Calculated properties

Within unimolecular rate theory on CCSD(T)//PBE0-D3(BJ), gaseous AlHI2 (10 Pa in N₂ carrier gas at 100 Pa) (remark: the same calculation in ωB97M-V missed its lab check on main-group rates) is found to have a log10 of the total one-step unimolecular decomposition rate in s⁻¹ (100 °C) of -21.6, a log10 of the total one-step unimolecular decomposition rate in s⁻¹ (200 °C) of -14.7, a log10 of the total one-step unimolecular decomposition rate in s⁻¹ (300 °C) of -10.2, a log10 of the total one-step unimolecular decomposition rate in s⁻¹ (400 °C) of -7.1 and a temperature at which the total one-step unimolecular decomposition rate reaches 0.01 s⁻¹ of 680 °C. gaseous Al(CH3CH(CH2)CH3)2F (10 Pa in N₂ carrier gas at 100 Pa) was studied in unimolecular rate theory on r2SCAN-D4//PBE0-D3(BJ) (remark: the same calculation in ωB97M-V missed its lab check on main-group rates), where its log10 of the total one-step unimolecular decomposition rate in s⁻¹ (100 °C) equals -1.1, its log10 of the total one-step unimolecular decomposition rate in s⁻¹ (200 °C) equals 1.8, its log10 of the total one-step unimolecular decomposition rate in s⁻¹ (300 °C) equals 3.8, its log10 of the total one-step unimolecular decomposition rate in s⁻¹ (400 °C) equals 5.2 and its temperature at which the total one-step unimolecular decomposition rate reaches 0.01 s⁻¹ equals 80 °C. gaseous Ta(CH3)3Cl2 (10 Pa in N₂ carrier gas at 100 Pa) was studied in unimolecular rate theory on r2SCAN-D4//PBE0-D3(BJ) (remark: the same calculation in ωB97M-V missed its lab check on main-group rates; faster routes may be missing), where its log10 of the total one-step unimolecular decomposition rate in s⁻¹ (100 °C) equals -8.2, its log10 of the total one-step unimolecular decomposition rate in s⁻¹ (200 °C) equals -3.6, its log10 of the total one-step unimolecular decomposition rate in s⁻¹ (300 °C) equals -0.5, its log10 of the total one-step unimolecular decomposition rate in s⁻¹ (400 °C) equals 1.7 and its temperature at which the total one-step unimolecular decomposition rate reaches 0.01 s⁻¹ equals 245 °C. gaseous Al(CH3CH(CH3)O)(CH3)2 (10 Pa in N₂ carrier gas at 100 Pa) was studied in unimolecular rate theory on PBE0-D3(BJ) (remark: the same calculation in ωB97M-V missed its lab check on main-group rates), where its log10 of the total one-step unimolecular decomposition rate in s⁻¹ (100 °C) equals -7.6, its log10 of the total one-step unimolecular decomposition rate in s⁻¹ (200 °C) equals -2.0, its log10 of the total one-step unimolecular decomposition rate in s⁻¹ (300 °C) equals 0.8, its log10 of the total one-step unimolecular decomposition rate in s⁻¹ (400 °C) equals 2.7 and its temperature at which the total one-step unimolecular decomposition rate reaches 0.01 s⁻¹ equals 200 °C. gaseous Al(iPr-amd)(C2H5)2 (10 Pa in 100 Pa of N2, iPr-amd: N,N'-diisopropylacetamidinate) was studied in unimolecular rate theory on ωB97M(2)//PBE0-D3(BJ) (remark: the same calculation in ωB97M-V missed its lab check on main-group rates), where its log10 of the total one-step unimolecular decomposition rate in s⁻¹ (100 °C) equals -18.4, its log10 of the total one-step unimolecular decomposition rate in s⁻¹ (200 °C) equals -11.8, its log10 of the total one-step unimolecular decomposition rate in s⁻¹ (300 °C) equals -7.4, its log10 of the total one-step unimolecular decomposition rate in s⁻¹ (400 °C) equals -4.4 and its temperature at which the total one-step unimolecular decomposition rate reaches 0.01 s⁻¹ equals 495 °C. gaseous SiHF3 (10 Pa in N₂ carrier gas at 100 Pa) was studied in unimolecular rate theory on r2SCAN-D4//PBE0-D3(BJ) (remark: the same calculation in ωB97M-V missed its lab check on main-group rates), where its log10 of the total one-step unimolecular decomposition rate in s⁻¹ (100 °C) equals -35.0, its log10 of the total one-step unimolecular decomposition rate in s⁻¹ (200 °C) equals -24.6, its log10 of the total one-step unimolecular decomposition rate in s⁻¹ (300 °C) equals -17.9 and its log10 of the total one-step unimolecular decomposition rate in s⁻¹ (400 °C) equals -13.2. gaseous Al(dmap)(CH3)2 (10 Pa in 100 Pa of N2, dmap: 1-dimethylamino-2-propoxide) was studied in unimolecular rate theory on ωB97M-V//PBE0-D3(BJ) (remark: this method missed its lab check on main-group rates), where its log10 of the total one-step unimolecular decomposition rate in s⁻¹ (100 °C) equals -21.8, its log10 of the total one-step unimolecular decomposition rate in s⁻¹ (200 °C) equals -14.4, its log10 of the total one-step unimolecular decomposition rate in s⁻¹ (300 °C) equals -9.6, its log10 of the total one-step unimolecular decomposition rate in s⁻¹ (400 °C) equals -5.7 and its temperature at which the total one-step unimolecular decomposition rate reaches 0.01 s⁻¹ equals 520 °C. gaseous BH2OH (10 Pa in N₂ carrier gas at 100 Pa) was studied in unimolecular rate theory on ωB97M(2)//PBE0-D3(BJ) (remark: the same calculation in ωB97M-V missed its lab check on main-group rates), where its log10 of the total one-step unimolecular decomposition rate in s⁻¹ (100 °C) equals -21.1, its log10 of the total one-step unimolecular decomposition rate in s⁻¹ (200 °C) equals -14.2, its log10 of the total one-step unimolecular decomposition rate in s⁻¹ (300 °C) equals -9.7, its log10 of the total one-step unimolecular decomposition rate in s⁻¹ (400 °C) equals -6.6 and its temperature at which the total one-step unimolecular decomposition rate reaches 0.01 s⁻¹ equals 640 °C. gaseous SiHBr3 (10 Pa in 100 Pa of N2) was studied in unimolecular rate theory on CCSD(T)//PBE0-D3(BJ) (remark: the same calculation in ωB97M-V missed its lab check on main-group rates), where its log10 of the total one-step unimolecular decomposition rate in s⁻¹ (100 °C) equals -22.4, its log10 of the total one-step unimolecular decomposition rate in s⁻¹ (200 °C) equals -14.8, its log10 of the total one-step unimolecular decomposition rate in s⁻¹ (300 °C) equals -9.8, its log10 of the total one-step unimolecular decomposition rate in s⁻¹ (400 °C) equals -6.4 and its temperature at which the total one-step unimolecular decomposition rate reaches 0.01 s⁻¹ equals 610 °C. gaseous Zn(C2H5)(dmap) (10 Pa in 100 Pa of N2, dmap: 1-dimethylamino-2-propoxide) was studied in unimolecular rate theory on ωB97M(2)//PBE0-D3(BJ) (remark: the same calculation in ωB97M-V missed its lab check on main-group rates), where its log10 of the total one-step unimolecular decomposition rate in s⁻¹ (100 °C) equals -7.6, its log10 of the total one-step unimolecular decomposition rate in s⁻¹ (200 °C) equals -3.2, its log10 of the total one-step unimolecular decomposition rate in s⁻¹ (300 °C) equals -0.2, its log10 of the total one-step unimolecular decomposition rate in s⁻¹ (400 °C) equals 1.8 and its temperature at which the total one-step unimolecular decomposition rate reaches 0.01 s⁻¹ equals 235 °C. Within unimolecular rate theory on PBE0-D3(BJ), gaseous Al(C2H5)I2 (10 Pa in N₂ carrier gas at 100 Pa) (remark: the same calculation in ωB97M-V missed its lab check on main-group rates) is found to have a log10 of the total one-step unimolecular decomposition rate in s⁻¹ (100 °C) of -7.7, a log10 of the total one-step unimolecular decomposition rate in s⁻¹ (200 °C) of -3.4, a log10 of the total one-step unimolecular decomposition rate in s⁻¹ (300 °C) of -0.6, a log10 of the total one-step unimolecular decomposition rate in s⁻¹ (400 °C) of 1.4 and a temperature at which the total one-step unimolecular decomposition rate reaches 0.01 s⁻¹ of 245 °C. gaseous BHCl2 (10 Pa in N₂ carrier gas at 100 Pa) was studied in unimolecular rate theory on PBE0-D3(BJ) (remark: the same calculation in ωB97M-V missed its lab check on main-group rates), where its log10 of the total one-step unimolecular decomposition rate in s⁻¹ (100 °C) equals -38.4, its log10 of the total one-step unimolecular decomposition rate in s⁻¹ (200 °C) equals -27.8, its log10 of the total one-step unimolecular decomposition rate in s⁻¹ (300 °C) equals -20.9 and its log10 of the total one-step unimolecular decomposition rate in s⁻¹ (400 °C) equals -16.2.